First-principles data

compound; symmetry; lab value; theory; result
Li2 P2 Th1; P-3m1, no. 164; -; r²SCAN+SOC; "valence-band spin-splitting energy 0.00 meV; linear spin-splitting coefficient for holes 0.00 eV Å; spin-orbit-induced spin splitting in the conduction band 0.00 meV; conduction-band spin-splitting coefficient α 0.00 eV Å"
alpha-TmAlB4; -; -; DFT-r2SCAN; "width of the hyperbolic frequency range 0.06 eV; average interband dielectric loss factor ε″ over the 800–2500 nm band 31"
Ge2 Sr1 Zn2; P4/nmm, no. 129; -; DFT-r2SCAN; "⟨q_Bader⟩(Sr) 1.39 e; ⟨q_Bader⟩(Zn) 0.08 e; ⟨q_Bader⟩(Ge) -0.77 e"
Sb3 Si3 Y10; P-62m, no. 189; -; DFT-r2SCAN; DOS(EF) (with SOC) 0.62 per eV per atom
Ba5 In5 Sr2; R-3m, no. 166; -; DFT-r2SCAN; "Fermi-level DOS projected onto Ba 5d orbitals (per eV per Ba atom) 0.52; Fermi-level DOS projected onto Sr 4d orbitals (per eV per Sr atom) 0.64; Fermi-level DOS projected onto In 5s orbitals (per eV per In atom) 0.037; Fermi-level DOS projected onto In 5p orbitals (per eV per In atom) 0.69"
Au1 Ga1 Te2; Pna2_1, no. 33; -; r²SCAN+rVV10; "nearest-neighbour bond length d(Ga–Te) 2.62 Å; nearest-neighbour bond length d(Au–Te) 2.68 Å"
Br1 Cl1 I2 Rb4; P2/m, no. 10; -; r²SCAN+rVV10; formation energy -1.91 eV atom⁻¹
Gd2 Hf1 O5; C2/c, no. 15; -; DFT-r2SCAN; "d ln μ/d ln V of the magnetic moment μ 0.01; K 136 GPa"
Sr3Ag3Zn2; Cmcm; -; DFT-r2SCAN; "optical absorption per unit volume of a small spherical particle in water between 400 and 700 nm 31 μm²/μm³; optical absorption per unit volume of a small spherical particle in water between 700 and 1350 nm 5.0 μm²/μm³"
K2 P2 S7 Sc1; P-1, no. 2; -; r²SCAN+rVV10; "elastic stiffness constant C11 57.5 GPa; elastic stiffness constant C12 15.9 GPa; elastic stiffness constant C13 12.6 GPa; elastic stiffness constant C22 40.2 GPa; elastic stiffness constant C23 10.4 GPa; elastic stiffness constant C33 53.4 GPa"
tokyoite (Ba2MnV2O8(OH)); -; -; DFT-HSE06; highest Mn on-site moment magnitude within atom-centered spheres 3.35 μ_B
Bi2 Ru1 Sc3 Y3; P-62m, no. 189; -; r²SCAN+rVV10; D_calc 6.70 g cm⁻³
Ge2 Mg1 Pr2; P4/mbm, no. 127; -; DFT-r2SCAN; "elastic stiffness constant C11 106 GPa; elastic stiffness constant C12 42.8 GPa; elastic stiffness constant C13 50.1 GPa; elastic stiffness constant C33 124 GPa; elastic stiffness constant C44 71.2 GPa; elastic stiffness constant C66 59.5 GPa"
Cl6 In1 K2 Tl1; R3, no. 146; -; r²SCAN+rVV10; "me* (∥ ab) 0.75 m₀; electron m* (∥ c) 0.79 m₀"
Ag1 Al2 Ga9; C2/m, no. 12; -; DFT-r2SCAN; "nearest-neighbour bond length d(Ag–Al) 2.70 Å; shortest Ga–Ga bond length 2.70 Å; nearest-neighbour bond length d(Ag–Ga) 2.71 Å"
PbS; P63/mmc; "PbS (Fm-3m): pressure slope of the gap = -91.5 meV/GPa (conduction minimum at L); PbS (galena, Fm-3m): bulk modulus = 52.88 GPa (298 K)"; r²SCAN+rVV10; "linear pressure coefficient of Eg -50.9 meV/GPa; calculated slope of Eg versus the natural logarithm of volume 2.37 eV; calculated hydrostatic deformation potential of the lowest direct gap (dE/d ln V) 1.65 eV; K 46.6 GPa"